Simulation summary

La2Ni3Zn5 (P-4m2, No. 115)
functional: r2SCAN
(ρλ)_max (worst transport axis): 52.2 ×10⁻¹⁶ Ω m²

Rh3Tl2S2 (R-3m, No. 166)
functional: r2SCAN
(ρλ)_max (worst transport axis): 20.3 ×10⁻¹⁶ Ω m²

Hf2MoGa (P4/mmm, No. 123)
functional: r2SCAN
(ρλ)_max (worst transport axis): 21.2 ×10⁻¹⁶ Ω m²

Y6As3PS2 (C2/m, No. 12)
functional: r2SCAN
(ρλ)_max (worst transport axis): 23.6 ×10⁻¹⁶ Ω m²

Ba2Fe4CP3 (Amm2, No. 38)
functional: r2SCAN
(ρλ)_max (worst transport axis): 120 ×10⁻¹⁶ Ω m²

La3Pt2Sn4 (C2/m)
functional: r2SCAN
(ρλ)_max (worst transport axis): 45.6 ×10⁻¹⁶ Ω m²

SrIn5 (P6/mmm)
functional: r2SCAN
(ρλ)_max (worst transport axis): 20.5 ×10⁻¹⁶ Ω m²

Gd2Cu2Cd (P4/mbm, No. 127)
functional: r2SCAN
(ρλ)_max (worst transport axis): 19.6 ×10⁻¹⁶ Ω m²
transport spin polarization Pt: -17 %

IrPdIn2 (P4/mmm, No. 123)
functional: r2SCAN
(ρλ)_max (worst transport axis): 16.7 ×10⁻¹⁶ Ω m²

Pd8SnP2 (C2/m)
functional: r2SCAN
(ρλ)_max (worst transport axis): 19.3 ×10⁻¹⁶ Ω m²

Hf4N3 (C2/m)
functional: r2SCAN
(ρλ)_max (worst transport axis): 19.5 ×10⁻¹⁶ Ω m²

Pt7InAs2 (I4/mmm, No. 139)
functional: r2SCAN
(ρλ)_max (worst transport axis): 17.7 ×10⁻¹⁶ Ω m²

CaY5N6 (C2/m)
functional: r2SCAN
(ρλ)_max (worst transport axis): 21.3 ×10⁻¹⁶ Ω m²

YPdAl (Pbcm, No. 57)
functional: r2SCAN
(ρλ)_max (worst transport axis): 21.2 ×10⁻¹⁶ Ω m²

V2Mn12P7 (P-6)
functional: r2SCAN
(ρλ)_max (worst transport axis): 88.3 ×10⁻¹⁶ Ω m²
transport spin polarization Pt: -31 %

Zr3NbC4 (Cmmm, No. 65)
functional: r2SCAN
(ρλ)_max (worst transport axis): 15.0 ×10⁻¹⁶ Ω m²

CaPd3B (P2_1/m, No. 11)
functional: r2SCAN
(ρλ)_max (worst transport axis): 36.2 ×10⁻¹⁶ Ω m²

Ca6CuSb2 (P-62m, No. 189)
functional: r2SCAN+rVV10
(ρλ)_max (worst transport axis): 811 ×10⁻¹⁶ Ω m²

Y3MgPd8 (R3m, No. 160)
functional: r2SCAN
(ρλ)_max (worst transport axis): 23.5 ×10⁻¹⁶ Ω m²

Sr2LaAl9 (R-3m)
functional: r2SCAN
(ρλ)_max (worst transport axis): 23.7 ×10⁻¹⁶ Ω m²

Y5Si3C (P6_3/mcm, No. 193)
functional: r2SCAN
(ρλ)_max (worst transport axis): 65.1 ×10⁻¹⁶ Ω m²

Eu2FeVO6 (P21/c)
functional: r2SCAN+U
(ρλ)_max (worst transport axis): 103 ×10⁻¹⁶ Ω m²
transport spin polarization Pt: 100 %

Hf4IrPt3 (Pmm2, No. 25)
functional: r2SCAN
(ρλ)_max (worst transport axis): 18.2 ×10⁻¹⁶ Ω m²

LaSi5 (C2/m, No. 12)
functional: r2SCAN
(ρλ)_max (worst transport axis): 133 ×10⁻¹⁶ Ω m²